Q: What does r2SCAN give for the (101) surface of BaMgAu in P4/nmm (4.0 Å film) (remark: doubtful)?
A: The density of states within about 0.2 eV of the Fermi energy is 0.547 states/eV per atom.